ωB97M-V/SMD//B3LYP-D4 gives the initial intermediate in aqueous-phase Ge–O bond breaking by H3PO4 in the Ge(OGeH3)2(OH)–OGeH3 cluster model of GeO2 (3 further explicit waters, etchant at 1 mol/L, associative path; at this point: adduct) a WBI(Ge–O_leaving) of 0.66, an IAO atomic charge at the Ge centre of 1.70 e and an intrinsic atomic orbital (IAO) charge of the departing oxygen of -0.88 e.